DFT results

formula	system	functional	remark	isotropic ¹¹⁹Sn hyperfine coupling constant A_iso [MHz]	¹¹⁹Sn dipolar hyperfine coupling T (A∥ = a_iso + 2T) [MHz]
cassiterite (stannic oxide)	Ga_Sn–N_O complex, charge -1, spin 1/2, about C2v symmetry, nucleus: Sn with 6 O at 2.04 to 2.07 Å, 4.76 Å from the atom with the most spin	r²SCAN on HSE06 geometries	the isotropic part lacks core polarization	37.1	0.78